{"compound": "BaSrLi2Bi2Te6", "space_group": "Pm", "method": "HSE06", "avg. distance from Ba to its 10 NNs [Å]": 3.672, "avg. distance from Sr to its 10 NNs [Å]": 3.606}